DFT results

Q: What does WC give for B2 IrAl (Pm-3m, No. 221) (at a pressure of 4 GPa)?
A: The density of states within about 0.2 eV of the Fermi level is 0.299 states/eV per atom and the mean Fermi velocity is 4.213 10⁵ m/s.

Q: What does DFT (PBEsol) give for ordered LaNiSn0.5Si0.5As (P4mm, No. 99) (biaxial ε∥ = -0.5%, (001) plane)?
A: The density of states within about 0.2 eV of the Fermi level is 0.605 states/eV per atom, the energy relative to the unstrained cell is 0.528 meV/atom and the mean in-plane stress, positive in tension is -0.805 GPa.

Q: What does r2SCAN meta-GGA give for Nb2Mn3Al (Cmmm, No. 65)?
A: The density of states within about 0.2 eV of the Fermi level is 0.790 states/eV per atom, the spin polarisation near the Fermi level is -14.76 % and the largest spin moment on one atom is 3.057 μB.

Q: What does HSE06 hybrid DFT give for Ni2In (Cmcm, No. 63)?
A: The density of states within about 0.2 eV of the Fermi level is 0.362 states/eV per atom.

Q: What does LAK give for L10 TiAl (+3% shear, axes [110] and [001])?
A: The density of states within about 0.2 eV of the Fermi level is 0.765 states/eV per atom, the mean Fermi velocity is 4.203 10⁵ m/s, the energy relative to the unstrained cell is 5.971 meV/atom and the shear stress is 3.912 GPa.

Task: estimate the DFT-LDA result for InGeP (P6_3mc, No. 186).
Answer: density of states within about 0.2 eV of the Fermi level 0.422 states/eV per atom

Task: estimate the SG4 result for Sc5PSe4 (I4/m).
Answer: density of states within about 0.2 eV of the Fermi level 0.502 states/eV per atom

Q: What does BLYP give for Pd2AgSb (P4/mmm, No. 123)?
A: The density of states within about 0.2 eV of the Fermi level is 0.402 states/eV per atom and the mean Fermi velocity is 6.623 10⁵ m/s.